Simulation summary

acid hydrolysis of the Si–O bond in the SiO₂ cluster model Si(OSiH₃)(OH)₂-OSiH₃ by aqueous H₃O⁺, 6 further explicit waters, etchant at 1 mol/L, an alternative to the lowest path found, associative path / r²SCAN-D4/SMD//B3LYP-D4 (remark: this method missed its lab check; probably too high, as the hydronium must stay beside the bond) / ΔG‡ at 25 °C (maximum rise in G from the reactants or any prior minimum): 75.9 kJ mol⁻¹
hydroxylated hexagonal La₂O₃(0001) at a coverage of 10.0 OH per nm², reaction O-AlMe2* + H2O → O-AlMe(OH)* + CH4 (co-reactant's ligand exchange; following O-H* + AlMe3 → O-AlMe2* + CH4; the grafted Al is bonded to one O and one OH of the surface), 1.20 nm² cell / transition-state theory on HSE06-D3(BJ)//r²SCAN+rVV10 (remark: r2SCAN+rVV10 missed its lab check on barriers; a higher saddle may lie on the way; the barrier may be largely the molecule's release from another site) / log10(rate/s⁻¹) per free site from the gas at 1 Torr, 200 °C: -0.4 / log10(rate/s⁻¹) per free site from the gas at 1 Torr, 300 °C: 0.0 / log10(rate/s⁻¹) per free site from the gas at 1 Torr, 400 °C: 0.3 / log10 of the surface reaction rate constant in s⁻¹, starting from the adsorbed state, at 100 °C: -2.8 / log10 of the surface reaction rate constant in s⁻¹, starting from the adsorbed state, at 200 °C: 0.5 / log10 of the surface reaction rate constant in s⁻¹, starting from the adsorbed state, at 300 °C: 2.7
amorphous In-Ga-Zn oxide (In:Ga:Zn = 2:3:1), O atom (bonded to 2 In and 1 Ga; 3.60 Å from the defect) at an O vacancy holding two H (charge 0; as two H on metals; the missing O was bonded to 2 In and 1 Ga; nearest metals Ga at 1.8 Å, In at 2.1 Å, In at 2.5 Å, Ga at 3.0 Å and Zn at 3.0 Å) / LAK on r²SCAN geometries (remark: such values missed their lab check; a learned potential made the glass) / ¹⁷O C_Q: 4.79 MHz
atomic N coadsorbed with 3.0 preadsorbed CH₂CHCH₂ per nm² on Rh(111), 1.01 nm² cell / rev-vdW-DF2 (remark: this method missed its lab check on clean surfaces) / energy of formation from NH₃(g) and H₂(g): 0.39 eV / adsorption energy difference from the bare surface (positive if weaker): 0.04 eV
conversion of adsorbed HCOOH to adsorbed HCOO plus adsorbed hydrogen on Ru(0001) covered beforehand by 0.6 p-cymene per nm², 1.59 nm² cell, cymene: p-cymene / harmonic transition-state theory on rev-vdW-DF2 (remark: this method missed its lab check on clean surfaces' barriers; any barrier to entering the layer is left out) / log10 of the reactive sticking coefficient at 300 °C, neglecting site blocking by the layer: 0.0
cubic yttrium(III) oxide in Ia-3, (Hᵢ–Hf_{Y}) defect complex, in its lowest form at each charge / r²SCAN (remark: not checked against measurements) / P_min (q = 0), lowest principal value of the elastic dipole tensor Pij (P > 0 for expansion): -6.9 eV / intermediate principal elastic dipole component, charge 0 (sign convention: positive = expansive): -4.9 eV / elastic dipole tensor, max. principal value (q = 0, > 0 for expansion): -2.6 eV
polar o-phase (Pca21) Hf₀.₅Zr₀.₅O₂ (011) film with 8 layers of metal ions and vacuum on both sides, polar axis c, Hf and Zr in alternate planes, with 3 H2O taken up on each face and 1 × (H⁺ taken off on the positive face and H⁺ added on the negative face) per 37 Å² cell / PBEsol on r²SCAN+rVV10 geometries (remark: not checked against measurements; some molecules are loosely bound and turn easily; sensitive to the arrangement of H) / vacuum level difference between the polar faces (positive minus negative): -0.67 eV
corundum (aluminium oxide), (Zr_{Al}–La_{Al}) defect complex, charge +1, atom: O with 2 Al at 1.86 to 1.87 Å, 1 Zr at 2.09 Å and 1 La at 2.54 Å, 2.1 Å from the defect / HSE06 ΔSCF on r²SCAN geometries (remark: such values missed their lab check) / change in oxygen 1s binding energy from its perfect-crystal value: -0.04 eV
hydroxylated monoclinic HfO2(-111), with 2.3 terminal OH and 2.3 bridging OH per nm², C atom (bonded to 3 H and N; one of 10 alike) of intact adsorbed Ta(NMe2)5, coverage 0.76 per nm² / r²SCAN ΔSCF on r²SCAN+rVV10 geometries (remark: not checked against measurements; at best metastable, as a reacted form is lower) / C 1s CLS relative to the C bound to 3 H and N in gas-phase PDMAT: -0.40 eV / initial-state part of the C 1s shift (relative to C bonded to 3 H and N in gaseous Ta(NMe2)5): 0.38 eV
hydroxylated α-cristobalite SiO₂(101) (single silanols, 4.9 OH/nm²), reaction O-SiH2(SiH3)* + H2O → O-SiH2(OH)* + SiH4 (co-reactant's ligand exchange; following O-H* + Si3H8 → O-SiH2(SiH3)* + SiH4; the grafted Si is bonded to one O of the surface), 1.63 nm² cell / r²SCAN+rVV10 (remark: charges from the smooth valence density) / Bader partial charge q of the O reaction center in the transition state: -1.49 e / Bader partial charge q of the H reaction center in the transition state: 0.66 e
O monovacancy near the interface of ZnO(11-20) capped with amorphous Al₂O₃, 1.7 Å into the amorphous Al2O3 from interface 1, at a site bonded to 3 Al / HSE06 (remark: one site in one model) / net spin polarization N↑ − N↓ in charge state +1: 1 μ_B / minimum Al–Al distance across the vacancy (q = +1): 3.29 Å / largest Hirshfeld-projected spin on any one atom, an Al atom, charge state +1: 0.38 μ_B
AlN(10-10) with NH₂ and H coadsorbed on all surface Al and N sites, respectively (one per site), reaction N-H* + AlH3(NEtMe2) → N-AlH2(NEtMe2)* + H2 (first ligand exchange), 0.93 nm² cell / r²SCAN+rVV10 / ε_HOMO of the starting slab relative to the vacuum level: -5.28 eV / lowest unoccupied energy level of the starting slab with respect to vacuum: -1.14 eV / μz(TS) − μz(initial surface) per cell with z pointing out of the surface: -0.01 e Å